Calculated properties

compound & space group & system & theory & remark & result & expt. \\
\hline
cubic barium titanate & - & - & PBE & - & calculated lowest direct band-gap energy E_dir 1.897 eV & band gap 3.41 eV (thermal gap from high-temperature equilibrium conductivity (above 600 C), conductivity minimum vs PO2) \\
SnPbSi & P3m1 & on the lattice of SnGeSi & PBE & - & density of states N(E) averaged over approximately E_F ± 0.4 eV 0.186 states/eV per atom & - \\
Sc2BiAlO6 & R3 & - & PBEsol & - & CBM effective mass 1.00 m0 & - \\
RhCuAl & P3m1 & - & r²SCAN & - & N(E_F) 0.418 states/eV per atom; average v_F 5.935 10⁵ m/s & - \\
TiTaNbC3 & P-3m1 & P-3m1-ordered, unlike-pair fraction 0% & PBEsol & doubtful: it includes the strain energy of another functional's geometry & relative energy E_rel (reference: P3m1 ordering) 1.298 meV/atom & - \\
HfZrGeSiO8 & I-4 & - & HSE06@PBE & - & calculated electronic band gap 6.12 eV & - \\
Y2Ga3N5 & Immm & - & PET-MAD-S 1.6 (machine-learned potential) & without LO-TO splitting & highest phonon wavenumber at q = 0 (without LO–TO splitting) 683 cm⁻¹ & - \\
SrCaTi2O6 & Cmcm & (010) biaxial strain, ε = -1.5% & PBEsol & - & lattice parameter a 7.575 Å; b 7.824 Å; cell parameter along the c axis 7.602 Å; ρ 4.709 g/cm³; ⟨d_NN⟩ 2.050 Å; shortest Ti–neighbor distance in the first coordination shell 1.937 Å & - \\